When MgFe4Rh5 (P4/mmm) is calculated with r2SCAN, the C11 is 293 GPa, the C12 is 148 GPa, the C13 is 131 GPa, the C33 is 280 GPa, the C44 is 114 GPa and the C66 is 112 GPa.
When ZnVO3F (P21/m) is calculated with r2SCAN, the C46 is 0.6 GPa.